Computed values

RPBE at r2SCAN's lattice predicts that the point defect B_i in zinc-blende SiGe (F-43m, cubic) (an ordered alloy, charge -1, Cs symmetry, local vibrational mode: the 2nd highest of 5 found about its light atoms) (remark: the defect has a further local mode, which wasn't calculated; may depend on the cell's size and k-points) has a harmonic wavenumber of 662 cm-1.
transition-state theory on HSE06-D3(BJ)//r2SCAN+rVV10 gives the reaction O-H* + Hf(NEtMe)4 → O-Hf(NEtMe)3* + HNEtMe (Hf(NEtMe)4 = tetrakis(ethylmethylamido)hafnium) at a full inhibitor layer of bis(dimethylamino)dimethylsilane (bound by SiMe2(NMe2)2 + H* → SiC4H12N* + C2H7N; 2.1 per nm²) on amorphous SiO2 with 4.1 OH/nm² (1.45 nm² slab cell, gas phase at 10 Pa) (remark: not checked against measurements; from a constrained structure, not a true saddle; one patch of a glass that a learned potential made; the slab has a lower form; with estimated vibrations) a Arrhenius activation energy of the reaction from the adsorbed state (250 °C) of 0.91 eV, a log10 of the rate constant of the reaction from the adsorbed state in s⁻¹ (250 °C) of -0.1, a log10 of the reverse rate constant in s⁻¹ (250 °C) of 3.2 and a log10 of the reaction probability per collision (250 °C) of -13.3.
scalar-relativistic MP2 predicts that an isolated pair of neutral H and Ne atoms (lowest electronic state found, relative to the separate atoms) (remark: not checked against measurements) has an interaction energy (0.6 Å apart) of 14.07 eV, an interaction energy (0.7 Å apart) of 8.869 eV, an interaction energy (0.8 Å apart) of 6.260 eV, an interaction energy (0.9 Å apart) of 4.723 eV, an interaction energy (1 Å apart) of 3.627 eV and an interaction energy (1.1 Å apart) of 2.767 eV.
scalar-relativistic MP2 predicts that an isolated pair of neutral Ti and W atoms (lowest electronic state found, relative to the separate atoms) (remark: not checked against measurements; lacks spin-orbit coupling, which matters here; less sure, as one determinant describes the pair poorly) has an interaction energy (1.8 Å apart) of -3.174 eV and an interaction energy (2 Å apart) of -0.483 eV.